Simulation summary

At the r2SCAN level, Ca2InGa6 (P-3m1) shows a first-neighbor distance r(Ga–Ga) of 2.63 Å, a nearest-neighbour In–Ga distance of 2.82 Å and a nearest-neighbour Ca–Ga distance of 3.25 Å.
According to r2SCAN, VCoRuSn (F-43m) has a nearest-neighbour Co–Sn distance of 2.65 Å, a nearest-neighbour V–Co distance of 2.65 Å and a nearest-neighbour V–Ru distance of 2.65 Å.
At the r2SCAN level, Ba2SrAl (P4/mmm) shows a nearest-neighbour Ba–Al distance of 3.56 Å and a first-neighbor distance r(Sr–Sr) of 4.26 Å.
At the r²SCAN+rVV10 level, Sr8P5Se (I-4) shows a nearest-neighbour Sr–P distance of 3.03 Å and a nearest-neighbour Sr–Se distance of 3.10 Å.
At the r²SCAN+rVV10 level, RbHg2TcBr8 (P-1) shows a nearest-neighbour Tc–Br distance of 2.50 Å, a nearest-neighbour Hg–Br distance of 2.66 Å and a nearest-neighbour Rb–Br distance of 3.34 Å.
According to r2SCAN, KTP-type CsTiO(AsO4) has a nearest-neighbour As–O distance of 1.67 Å, a nearest-neighbour Ti–O distance of 1.76 Å and a nearest-neighbour Cs–O distance of 2.85 Å.
According to r2SCAN, Ni2FeS4 (Fd-3m) has a nearest-neighbour Fe–S distance of 2.24 Å and a nearest-neighbour Ni–S distance of 2.32 Å.
According to r2SCAN, AcMg2H7 (P41212) has a nearest-neighbour Mg–H distance of 1.90 Å and a nearest-neighbour Ac–H distance of 2.47 Å.
At the r2SCAN level, FeNi3 (R-3m) shows a first-neighbor distance r(Fe–Fe) of 2.48 Å and a first-neighbor distance r(Ni–Ni) of 2.48 Å.
According to r²SCAN+U, CaCu(AsO4)(OH) (P212121) has a nearest-neighbour H–O distance of 0.98 Å, a nearest-neighbour As–O distance of 1.69 Å, a nearest-neighbour Cu–O distance of 1.89 Å and a nearest-neighbour Ca–O distance of 2.37 Å.
According to r²SCAN+rVV10, C8H24Br3N4O4Pd (C2) has a nearest-neighbour H–O distance of 0.97 Å, a nearest-neighbour N–H distance of 1.03 Å, a nearest-neighbour H–C distance of 1.09 Å, a nearest-neighbour N–Pd distance of 2.06 Å, a nearest-neighbour H–Br distance of 2.24 Å and a nearest-neighbour Pd–Br distance of 2.58 Å.
At the r2SCAN level, ErCr2Si2 (I4/mmm) shows a first-neighbor distance r(Si–Si) of 2.36 Å, a nearest-neighbour Cr–Si distance of 2.47 Å and a nearest-neighbour Er–Si distance of 3.03 Å.
At the r2SCAN level, KAuIn3 (I4mm) shows a nearest-neighbour Au–In distance of 2.72 Å and a nearest-neighbour K–In distance of 3.63 Å.
According to r2SCAN, YFeC (P42/mmc) has a nearest-neighbour Fe–C distance of 1.86 Å and a nearest-neighbour Y–C distance of 2.54 Å.
According to r2SCAN, Sr3AgAl3 (C2/m) has a first-neighbor distance r(Al–Al) of 2.63 Å, a nearest-neighbour Ag–Al distance of 2.71 Å, a nearest-neighbour Sr–Al distance of 3.34 Å and a nearest-neighbour Sr–Ag distance of 3.38 Å.
At the r2SCAN level, CaCoPdGe2 (I-4m2) shows a nearest-neighbour Co–Ge distance of 2.43 Å, a nearest-neighbour Pd–Ge distance of 2.43 Å and a nearest-neighbour Ca–Ge distance of 3.21 Å.